{"compound": "Mg8Hg3OsS12", "space_group": "P1", "system": "(001) surface", "method": "DFT-r2SCAN", "E_surf [J/m^2]": 0.47}